First-principles data

- CpRh(COD)* -> CpRh(cyclo[CCH2CH2CHCHCH2CH2CH])* + H* on rhodium(100), cod: 1,5-cyclooctadiene: harmonic transition-state theory on rev-vdW-DF2 (remark: this method missed its lab check on barriers; an adsorbate's ring lies on the surface, and has nearly left its metal; only an estimate, as no saddle converged) log10 k_b (s⁻¹ per site, unit coverages) at 300 °C -10.6
- the reaction Si3H8* → SiH3SiHSiH3* + H* on Si-terminated NiSi2(111) precovered with 5.2 CH2CHCH2 per nm², 1.15 nm² cell: harmonic transition-state theory on RPBE//rev-vdW-DF2 (remark: the surface itself rearranges; the layer has a lower arrangement that the search missed; the layer rearranges into a lower form than its reference; the search may have missed a lower arrangement of the layer; the barrier may be too low, as DFT didn't follow the whole path) log10 k_b (s⁻¹ per site, unit coverages) at 300 °C 10.0